Simulation summary

PBEsol gives the band of the bend of SiH bonded to three Si (mixed with the wag of PH2 bonded to Si; 7 modes per cell) at the reacting site after the step PH3(g) → PH2* + H* (at two bonded surface atoms (bare Si and bare Si)) on (110)-oriented silicon with hydrogen surface termination outside the reaction site (slab model with a cell area of 1.3 nm²) (remark: not checked against measurements; the product may have lower forms; rough, from few k-points) an infrared band strength per cell, summed over the two in-plane axes of 1700 km/mol.
r²SCAN+rVV10 gives the band of the C-C stretch of CH bonded to two C and Hf (mixed with the bend of CH bonded to two C and Hf; C-C stretch of CH3 bonded to C; the 3rd highest in wavenumber of 3 such; 2 modes per cell) at the reacting site after the step O-H* + Hf(MeCp)2Me(OMe) → O-Hf(MeCp)2(OMe)* + CH4 on α-cristobalite SiO2(101) with 4.9 single silanols per nm² (1.6 nm² cell) (remark: not checked against measurements; the product may have lower forms) an infrared band strength per cell for out-of-plane polarisation of 0.1 km/mol.